Calculated properties

SnS (space group Pnma), (010) surface, 6.0 Å film by MS2 => ionization potential (IP) 4.97 eV [measured: SnS (Pnma): ionisation energy = 4.71 eV (single crystal, 300 K, XPS)]
CsRbCl2 (space group P4/mmm), (110) surface, 10.1 Å film by DFT-PBEsol => ionization potential (IP) 5.80 eV
copper(I) gallium oxide (CuGaO$_2$) (space group #33), (100) surface plane, 5.3 Å thin film by BLYP => ionization potential (IP) 4.58 eV
ferroelectric lithium metatantalate, (11$\bar{2}$0) surface plane, 10.3 Å thin film by DFT-PBEsol => ionization potential (IP) 6.85 eV